DFT results

Q: What does r2SCAN+rVV10 give for a gain peak (mostly the symmetric C-H stretch of CH3 bonded to N) in the infrared difference spectrum (after less before, reacting groups only, field normal to the surface, 20 cm-1 line width) of the step SiMe3(NMe2) → SiMe3* + NMe2* on bare beta-Ga2O3 (010) (in-plane cell area of 1.4 nm²) (remark: such values missed their lab check in r2SCAN+rVV10; the product may have lower forms)?
A: The harmonic wavenumber is 2994 cm-1.

Task: estimate the HSE06 ΔSCF on r2SCAN geometries result for the In_{Ga}-Li_{i} complex in wurtzite gallium(III) nitride (charge +1, atom: Li with 3 N at 1.89 to 1.95 Å and 6 Ga at 2.29 to 2.43 Å, part of the defect) (remark: such values missed their lab check, which had only other elements).
Answer: core-level Li 1s binding-energy shift (relative to Li on Ga's site at charge -2) 3.79 eV

Q: What does DFT (r2SCAN) give for an extra Ni atom in amorphous SiOₓ with x = 1.5 (charge +2, mean over cells' lowest sites) (remark: the glass is a bond-switching model)?
A: The net spin moment is 1 μB.

Task: estimate the PBE0-D3(BJ)//ωB97X-D3(BJ) result for the gas-phase ligand exchange Al(CH3CH(CH3)O)(CH3)2 + GeH4 → AlH(CH3CH(CH3)O)(CH3) + GeH3CH3 (remark: not checked against measurements).
Answer: activation enthalpy at 298 K (from separated reactants, singlet path) 113.4 kJ/mol

Task: estimate the r2SCAN+rVV10 result for the clean (2×2) adatom-reconstructed Si(111) surface, with rest atoms, after uptake of 7.8 I atoms/nm² (surface area of 1.53 nm² per cell) (remark: a rebuilt layer, which a real surface needn't reach; from a provisional projection).
Answer: mean ICOHP of the intact back bonds to Si before the modification (surface Si bonded to 1 I of the added atoms) -5.07 eV and mean ICOHP of the intact back bonds to Si after the modification (surface Si bonded to 1 I of the added atoms) -5.42 eV

Q: What does rev-vdW-DF2 give for a SiBrI surface species on tetragonal MoSi2(110) with Mo and Si in the outermost layer (remark: some starts fell apart, so it may be short-lived)?
A: The net Bader charge on the adsorbate is -0.50 e, the work function change on adsorption (one adsorbate per 1.25 nm²) is 0.42 eV and the highest harmonic wavenumber of the adsorbate is 287 cm-1.

Q: What does optB88-vdW//rev-vdW-DF2 give for HCl on Si-terminated tetragonal WSi2(112) in the presence of preadsorbed chlorine (8.0 × 10¹⁴ atoms/cm²) (in-plane cell area 1.24 nm²) (remark: the same calculation in rev-vdW-DF2 missed its lab check on clean surfaces; the surface itself rearranges; the layer rearranges into a lower form than its reference; the layer has a lower arrangement that the search missed; may include a further rebuilding of the surface)?
A: The adsorption energy (negative if bound) is -0.29 eV and the change in adsorption energy from the clean surface (positive if weaker) is 0.01 eV.

Task: estimate the r2SCAN ΔSCF result for the nearest metal to an H on metal at an O vacancy holding one H (charge -1; with two electrons trapped on metals) in a-In–Ga–Zn–O with cation ratio In:Ga:Zn = 4:1:1 (remark: not checked against measurements; a learned potential made the glass; most sites may ionize in a larger cell; some sites aren't minima in HSE06; some sites include a lasting rearrangement of the glass; most sites are probably less stable than at charge +1).
Answer: scatter (1σ) of the core-level In 3d binding-energy shift (over 13 sites where that is In) 0.16 eV